First-principles data

[RPBE] Fe5AlSi4 in Cmmm, (010) slab: adsorption energy of intact H2 (RPBE) = -0.32 eV